{"compound": "C", "space_group": "Fd-3m", "system": "Si substituting for C, 1 in 32", "method": "DFT-PBEsol", "remark": "doubtful", "ΔE_sub [eV]": 3.77}
{"compound": "Al4P3As", "space_group": "P-4m2", "system": "Se substituting for P (site 2 of 2), under +1.5% of biaxial strain in the (001) plane, 1 in 12", "method": "TPSS", "remark": "doubtful: it includes the strain energy of another functional's geometry", "ΔE_sub [eV]": 0.53}
{"compound": "GeSi9", "space_group": "I-4", "system": "B_Si center (site 1 of 3), 1/27 substitution", "method": "DFT (LDA)", "remark": "doubtful: it includes the strain energy of another functional's geometry", "ΔE_sub [eV]": 0.76}
{"compound": "NbWC", "space_group": "P3m1", "system": "Ta substituting for W, 1 in 9", "method": "SevenNet-0 (machine-learned potential)", "ΔE_sub [eV]": -0.79}
{"compound": "La2Sb", "space_group": "I4/mmm", "system": "As_Sb center, 1/10 substitution", "method": "MACE-MPA-0 (machine-learned potential)", "ΔE_sub [eV]": -0.13}
{"compound": "FeVN2", "space_group": "P-4m2", "system": "W_V center, 1/8 substitution", "method": "PET-OMat-S (machine-learned potential)", "ΔE_sub [eV]": 1.61}
{"compound": "Cu2O", "space_group": "Pn-3m", "system": "F substituting for O, 1 in 8", "method": "SevenNet-l3i5 (machine-learned potential)", "ΔE_sub [eV]": 0.63}
{"compound": "In2Zn3S6", "space_group": "P3m1", "system": "Li_Zn center (site 3 of 3), 1/9 substitution", "method": "rev-vdW-DF2", "ΔE_sub [eV]": -1.03}
{"compound": "Ta3Pb", "space_group": "Pm-3n", "system": "Hf substituting for Ta, 1 in 24", "method": "PET-MAD-S 1.6 (machine-learned potential)", "ΔE_sub [eV]": -0.33}
{"compound": "Hg2Mg2SeS3", "space_group": "Fmm2", "system": "Sb_S center (site 1 of 2), 1/12 substitution", "method": "PET-MAD-S 1.6 (machine-learned potential)", "ΔE_sub [eV]": 2.53}
{"compound": "beta-gallium nitride", "system": "Si_Ga center, 1/16 substitution", "method": "DFT-PBEsol", "ΔE_sub [eV]": 0.01}
{"compound": "gamma-Ge3N4", "space_group": "Fd-3m", "system": "O substituting for N, 1 in 16", "method": "SevenNet-l3i5 (machine-learned potential)", "ΔE_sub [eV]": -1.57}
{"compound": "YLa5O9", "space_group": "R3", "system": "N_O center (site 2 of 5), 1/18 substitution", "method": "MACE-MPA-0 (machine-learned potential)", "ΔE_sub [eV]": 4.63}
{"compound": "Al2GaInO6", "space_group": "R3", "system": "Cd_In center, 1/4 substitution", "method": "SevenNet-0+D3(BJ) (machine-learned potential)", "ΔE_sub [eV]": 2.18}
{"compound": "ZnSiSb2", "space_group": "R3m", "system": "Ge substituting for Si, 1 in 13", "method": "DFT-r2SCAN", "remark": "doubtful: it includes the strain energy of another functional's geometry", "ΔE_sub [eV]": -0.24}
{"compound": "GaIn3GeTe5", "space_group": "C2", "system": "As_Te center (site 5 of 5), 1/15 substitution", "method": "PET-MAD-S 1.6 (machine-learned potential)", "ΔE_sub [eV]": 0.45}
{"compound": "CeCo2Si2", "space_group": "I4/mmm", "system": "La substituting for Ce, 1 in 5", "method": "DFT-r2SCAN", "ΔE_sub [eV]": 0.29}
{"compound": "TiHfS2Se2", "space_group": "Pm", "system": "As_Se center (next to 1 Hf and 2 Ti), 1/8 substitution", "method": "PET-OMAD-S (machine-learned potential)", "remark": "doubtful: it includes the strain energy of another functional's geometry", "ΔE_sub [eV]": 1.75}
{"compound": "alpha-titanium", "system": "In_Ti center, 1/36 substitution", "method": "MACE-MPA-0 (machine-learned potential)", "ΔE_sub [eV]": -0.36}
{"compound": "α-Ga2O3", "space_group": "R-3c", "system": "Gd substituting for Ga, 1 in 16", "method": "DFT-PBEsol", "ΔE_sub [eV]": -2.71}
{"compound": "GaNO4", "space_group": "I-4", "system": "Cd_Ga center, 1/4 substitution", "method": "PBE+D3(BJ)", "remark": "doubtful: it includes the strain energy of another functional's geometry", "ΔE_sub [eV]": 2.80}
{"compound": "WTaS3Se", "space_group": "P3m1", "system": "P_Se center (next to 3 W), 1/6 substitution", "method": "PET-OMat-S (machine-learned potential)", "remark": "doubtful: it includes the strain energy of another functional's geometry", "ΔE_sub [eV]": 0.93}
{"compound": "WC-type tantalum nitride", "system": "Zr_Ta center, 1/18 substitution", "method": "DFT-PBEsol", "ΔE_sub [eV]": -0.13}
{"compound": "InAl3", "space_group": "I4/mmm", "system": "Cd_Al center (site 2 of 2), 1/24 substitution", "method": "DFT-PBE", "remark": "doubtful: it includes the strain energy of another functional's geometry", "ΔE_sub [eV]": 0.13}